| Crystal | Symmetry | Case | Method | Remark | Result |
|---|---|---|---|---|---|
| CoCp(CO)2 adsorbed on bare Cu(111) | - | adsorbed as the whole molecule, 1.14 per square nanometre | r2SCAN+rVV10 | - | q_ads (Bader, net) -0.23 e; work function shift upon adsorption -0.99 eV |
| wurtzite AlN co-doped with Ga (16.7% of cation sites) and Y (16.7% of cation sites) | - | zero external stress, random alloy modelled by one Al32Ga8Y8N48 SQS, no domain walls | r2SCAN meta-GGA | not checked against measurements | piezoelectric tensor element e33 1.62 C m⁻²; piezoelectric tensor element e31 -0.62 C m⁻²; piezoelectric tensor element e15 -0.37 C m⁻²; thin-film piezoelectric stress constant e31,f (clamped) -1.24 C m⁻² |
| bare Ru(0001) slab | - | reaction Hf(NEtMe)4 → Hf(NEtMe)3* + NEtMe* (Hf(NEtMe)4 = tetrakis(ethylmethylamido)hafnium) at a full inhibitor layer of (dimethylamino)trimethylsilane (bound by SiMe3(NMe2) → SiC5H14N* + ½ H2; 1.9 per nm²), surface cell area 1.57 nm², p = 10 Pa | transition-state theory on r2SCAN+rVV10 | not checked against measurements; from a constrained structure, not a true saddle; the inhibitors move aside, over an unknown barrier; with estimated vibrations | log₁₀ of the Arrhenius prefactor for the surface reaction starting from the adsorbed state, in s⁻¹, at 250 °C 9.7; log10(k/s⁻¹) from the adsorbed state at 250 °C -12.1 |
| amorphous InZnO_x (In/Zn = 1/1) | - | Zn atom (bonded to 4 O at 1.89 to 2.05 Å), pristine, quenched model 4 | HSE06 on r2SCAN geometries | such values missed their lab check; a learned potential made the glass | ⁶⁷Zn quadrupole coupling C_Q (eQV_zz/h) 27.4 MHz |
| wurtzite AlN | P63mc | Co on Al's site, in its lowest form at each charge | DD-r2SCAN | not checked against measurements | relaxation volume in charge state -1 with the Fermi level at the valence band maximum 4.4 Å3; trace of the relaxation volume tensor for q = -1, E_F at the CBM -2.6 Å3; change in formation energy per unit tensile biaxial strain in the (001) plane for charge state -1 with the Fermi level at the valence band maximum -198 meV/%; rate of change of formation energy with axial tensile strain, stress applied along [100] only, charge -1, electron chemical potential at the valence band maximum -71 meV/% |
| gas-phase ion-pair formation e⁻ + MgMe(OH) → Mg(OH)⁺ + CH3⁻ + e⁻ | - | - | B2GP-PLYP-D3(BJ)//ωB97X-D3(BJ) | not checked against measurements | thermochemical threshold E_th(0 K) 10.16 eV |
| the reaction Co(CH2CHCH2)* → Co* + CH2CHCH2* on Co/Si-terminated CoSi(100) precovered with 8.5 SiCl per nm² | - | 1.17 nm² cell | RPBE//rev-vdW-DF2 | the search may have missed a lower arrangement of the layer; a lower path may have been missed; no saddle, and the path may rise further | E_a along the proposed path (from the adsorbed reactant) 0.42 eV |
| Re(0001) at a terrace loading of 1.0 O/nm² | - | etch step *ReO2 + *O → ReO3(g) (the Re is an adatom, and takes O from the terrace), 1.05 nm^2 surface supercell | r2SCAN+rVV10 | not checked against measurements; a higher saddle may lie on the way | activation energy E_a 1.30 eV; reverse activation energy from the adsorbed products 0.49 eV |
| Si(100)-(2×1)-H phase with all dimers doubly occupied as H–Si–Si–H | - | band of the Ru-C stretch of CH bonded to two C and Ru (the higher in wavenumber of 2 such; one mode per cell) at the reacting site after the step Si-H* + RuCp2 → Si-Ru(C5H5)* + CpH, supercell cross-section 1.2 nm² | r2SCAN+rVV10 | the product may have lower forms | mean bond length ⟨r⟩ of the stretching bonds 2.167 Å; Cartesian spring constant between the bonded atoms along the internuclear axis 6.9 eV/Å²; proportion of the band due to the named motion 64 % |
| non-crystalline SiO2 bearing 4.1 surface OH groups per nm² | - | reaction O-H* + SiMe(OMe)3 → O-SiMe(OMe)2* + MeOH (first ligand exchange), slab area 1.45 nm² per cell | RPBE//r2SCAN+rVV10 | not checked against measurements; one patch of a glass that a learned potential made | energy of adsorption of the unreacted species (exothermic taken as negative) 0.13 eV; E(separated products) − E(separated reactants) -0.26 eV; reaction energy from separated reactants to separated products at the most favorable site found -0.28 eV; relative energy of the adsorbed product state before desorption (separated reactants = 0) -0.25 eV; desorption energy of the gas-phase product -0.01 eV |
| gas-phase dissociative ionization e⁻ + SiH2(OtBu) → SiH2⁺ + OtBu + 2 e⁻ | - | - | CCSD(T)//ωB97X-D3(BJ) | not checked against measurements | thermochemical threshold E_th(0 K) 12.90 eV |
| reaction AlH2(iPr-amd)* → AlH2* + iPr-amd* on Al/Co-terminated CoAl(110) | - | iPr-amd: N,N'-diisopropylacetamidinate | optB88-vdW//rev-vdW-DF2 | the same calculation in rev-vdW-DF2 missed its lab check; only an estimate, as no saddle converged; further bonds break past the saddle | barrier height from the adsorbed reactant to the transition state 3.49 eV; transition-state level on the energy profile, with the gas-phase reactant as zero -0.37 eV |
| amorphous InGaZnO4 | - | O atom (neighbours Zn at 1.90 Å (which has 4 O), Zn at 1.97 Å (5 O), In at 2.11 Å (6 O), Zn at 2.26 Å (5 O)), defect-free, quenched sample 3, 1 eV broadening, energy scale calibrated to ZnO's measured peak | r2SCAN with half a core hole | such values missed their lab check; a learned potential made the glass | X-ray absorption onset E_onset at the O K edge (0.25 Mb criterion) 531.70 eV; center of gravity of the O K-edge absorption from 528 to 548 eV 538.66 eV; 1st peak energy in O K-XANES (of 3 peaks) 533.8 eV; O K-edge XAS peak position (peak 2 of 3) 537.5 eV; oxygen K-edge NEXAFS peak position (3rd peak out of 3) 541.2 eV |
| gas-phase dissociative electron attachment e⁻ + Ga(tBu)3 → Ga(tBu)2 + tBu⁻ | - | - | r2SCAN-D4//ωB97X-D3(BJ) | not checked against measurements | thermochemical threshold E_th(0 K) 2.42 eV |
| the reaction MoO2Cl2(g) + 3 SiH4(g) → Mo(s) + SiCl2(g) + 2 SiH3OH(g) + 2 H2(g) | - | - | r2SCAN+rVV10//rev-vdW-DF2 | this method missed its lab check, putting depositions too far uphill | electronic energy of reaction -0.95 eV; ΔG_rxn (200 °C, each gas at 1 bar) -1.56 eV; ΔG_rxn (300 °C, each gas at 1 bar) -1.71 eV; ΔG_rxn (400 °C, each gas at 1 bar) -1.87 eV |
| T-phase (P4mm) BaTiO3 (001) layer between two grounded Cr (001) contacts | - | monodomain ferroelectric of 17 cation planes with TiO2 terminations, bcc chromium epitaxially strained to it, atomically sharp interfaces | r2SCAN+rVV10 | not checked against measurements; carriers spilled into the film in r2SCAN+rVV10, so barriers and fields reflect a pinned band edge, not the interface | out-of-plane zero-field polarization of the structure at the film center 24.9 μC/cm2 |